Calculated properties

Calculations on Fe₂NiRu (No. 123) with SCAN yield a magnetic moment of 2.01 μ_B/atom.